DFT results

We ran PET-OMAD-S (machine-learned potential) on Hf2Zr4C3N3 (C2/m) (+2.4% equibiaxial strain in (100), other strain components zero) and found that its strain energy is 23.33 meV per atom and its mean in-plane stress σ∥ (positive = tensile) is 12.18 GPa.

When PtNi2 (I4/mmm) is calculated with PBE, the magnetic moment is 0.55 Bohr magnetons per atom.

We ran PBEsol+U on Mg4CuO5 (I4/mmm) and found that its average DOS within approximately ±0.2 eV of the Fermi level is 0.285 states/eV per atom.

When CoAg2Cu (P2/m) is calculated with MACE-MPA-0 (machine-learned potential), the lowest zone-center optical phonon frequency (negative if imaginary) is 51.00 cm⁻¹.

When Ag2LiCl2Br (P3m1) (+3% biaxial strain in the (0001) plane, other dimensions held) is calculated with PBEsol, the ⟨dNN⟩ is 2.736 angstrom, the shortest bond length from Cl to its first coordination sphere is 2.656 angstrom and the maximum first-shell bond length around chlorine is 2.799 angstrom.

When HfTi2N3 (P-3m1) (biaxially strained by -0.8% in the (11-20) plane) is calculated with PBEsol (remark: doubtful: the k-mesh, or the interpolation on it, may be too coarse), the average DOS within approximately ±0.2 eV of the Fermi level is 0.346 states/eV per atom.

We ran PBE on Hf2Ti7 (Amm2) (+1% uniaxial strain along [100]) and found that its average DOS within approximately ±0.2 eV of the Fermi level is 0.951 states/eV per atom, its strain energy is 1.272 meV per atom and its uniaxial tensile stress (negative in compression) is 2.035 GPa.

When Ag2NiCr3O8 (R-3m) is calculated with PBE+U, the calculated E_CBM − E_VBM over the mesh k-points only (may exceed the true Eg, taken as 0 if below 0.1 eV) is 0.00 eV.